Simulation summary

Compound; Case; Method; Remark; Result
hydroxylated α-Al₂O₃(0001) surface with 15.3 bridging OH groups per nm²; ordered monolayer of the silanetriol C12H12O3Si (O-H* + R-Si(OH)3 → O-Si(OH)2R* + H2O, R = biphenyl-4-yl); rev-vdW-DF2; "not checked against measurements; the silanes aren't cross-linked; a small difference, which magnifies errors"; differential reaction energy per molecule from 3.41 to 5.11 molecules/nm² (negative = favorable) 2.4 eV
SiO₂ on (001) silicon under 1.5% in-plane biaxial compression; "O atom (bonded to 1 H at 0.96 Å and 1 Si at 1.61 Å with an angle of 120°; 5.4 Å into the amorphous SiO2 from the interface) in a stack"; r2SCAN ΔSCF on HSE06 geometries; "atoms' shifts narrowly missed their lab check; one small model of the interface"; O 1s core-level shift with respect to the mean binding energy in the a-SiO₂ interior -0.13 eV
the gas-phase reaction SiH2(NHtBu)2 + NH3 → SiH(NH2)(NHtBu)2 + H2; -; transition-state theory on ωB97M(2)//PBE0-D3(BJ); "not checked against measurements; the barrier from the reactants' complex may be much higher"; "log10(k_obs/s⁻¹) under pseudo-first-order conditions, 100 Pa co-reactant, 200 °C -14.1; log10(k_obs/s⁻¹) under pseudo-first-order conditions, 100 Pa co-reactant, 300 °C -11.3; log10(k_obs/s⁻¹) under pseudo-first-order conditions, 100 Pa co-reactant, 400 °C -9.4"
additional ruthenium atom in the amorphous La₂O₃ matrix; charge q = +3, EF − E_VBM = Eg/2, mean of the per-cell minimum-energy sites; HSE06 on r2SCAN geometries; "not checked against measurements; a learned potential made the glass; the glass settled further in some cells"; solution energy relative to a free Ru atom -4.87 eV
dissociative ionization of gaseous SiH₂(C₂H₄) to SiH₂⁺ + C₂H₄ + 2e⁻ by electron impact; -; PBE0-D3(BJ)//ωB97X-D3(BJ); not checked against measurements; thermochemical threshold Eth(0 K) 11.09 eV
bare Ru(0001); "reaction [C2F3O2]* + Ru(tmm)(CO)3 → [C2F3O2]Ru(tmm)(CO)2* + CO (Ru(tmm)(CO)3 = tricarbonyl(trimethylenemethane)ruthenium) at a full inhibitor layer of CF3COOH (bound by CF3COOH → C2O2F3* + ½ H2; 6.3 per nm²), less one molecule per cell,, 1.57 nm² cell"; r2SCAN+rVV10; an unconfirmed saddle; "Ru–O distance between the reacting atoms in the transition state 2.60 Å; Ru–C distance between the reacting atoms in the transition state 2.82 Å"
Al(Me-amd)Cl2 adsorbed on Al-terminated RuAl(100); Me-amd: N,N'-dimethylacetamidinate; rev-vdW-DF2; -; "d_C–C of the adsorbed species 1.50 Å; longest Al–Cl bond in the adsorbed species 2.33 Å"
a-In–Ga–Zn–O with cation ratio In:Ga:Zn = 1:2:1; "O atom (neighbours Ga at 1.91 Å (which has 4 O), Ga at 1.94 Å (4 O), In at 2.27 Å (6 O), In at 2.32 Å (5 O); 3.5 Å from the defect) at an O vacancy (charge +1; the missing O was bonded to 1 In, 1 Ga and 1 Zn; nearest metals Ga at 1.9 Å, Zn at 2.0 Å, In at 2.6 Å, In at 3.1 Å and Ga at 3.4 Å)"; LAK on r2SCAN geometries; "not checked against measurements; a learned potential made the glass; this form is never the stable one in HSE06"; "¹⁷O isotropic hfcc -80.0 MHz; smallest-magnitude principal component of the oxygen-17 hyperfine interaction -70.0 MHz; intermediate-magnitude principal value of the ¹⁷O hyperfine tensor -70.0 MHz; ¹⁷O HFC tensor principal value of greatest magnitude -99.0 MHz"
bond-breaking step that turns adsorbed CH₃O into adsorbed HCHO plus hydrogen adatom on Al/Ir-terminated IrAl(110); -; r2SCAN+rVV10//rev-vdW-DF2; the same calculation in rev-vdW-DF2 missed its lab check; barrier height from the adsorbed reactant to the transition state 0.86 eV
gas-phase oxidative addition Ru(cymene) + SiH2Cl2 → RuH(SiHCl2)(cymene); cymene: p-cymene; ωB97M-V//ωB97X-D3(BJ) (ωB97X-V for some structures); this method missed its lab check on transition metals' reaction enthalpies; "reaction enthalpy ΔHr (298 K) -257.3 kJ mol⁻¹; Gibbs free energy of the products relative to the reactants at 100 °C and 1 bar -181.3 kJ mol⁻¹; Gibbs free energy of the products relative to the reactants at 200 °C and 1 bar -160.2 kJ mol⁻¹; Gibbs free energy of the products relative to the reactants at 300 °C and 1 bar -139.2 kJ mol⁻¹; Gibbs free energy of the products relative to the reactants at 400 °C and 1 bar -118.3 kJ mol⁻¹"
beta-trisilicon tetranitride; complex formed by a B-on-Si substitution and an O-on-N substitution, charge -1, spin 1/2, on the N site with 3 Si at a mean 1.74 Å, about C1 symmetry, nucleus: Si with 4 N at 1.72 to 1.76 Å, 3.1 Å from the atom with the most spin; r2SCAN on HSE06 geometries; this charge is never the stable one; Voronoi atomic spin population ρ 0.026 electrons
dissociation of adsorbed CHCC into adsorbed CH and C2 on the Si-terminated CoSi₂(111) surface; -; harmonic transition-state theory on optB88-vdW//rev-vdW-DF2; the same calculation in rev-vdW-DF2 missed its lab check on barriers; "base-10 logarithm of the forward reaction rate constant in s⁻¹ at 200 °C 0.8; base-10 logarithm of the forward reaction rate constant in s⁻¹ at 300 °C 3.0; base-10 logarithm of the forward reaction rate constant in s⁻¹ at 400 °C 4.6; log10 of the backward rate constant in site⁻¹ s⁻¹ at 300 °C and unit coverages 9.7"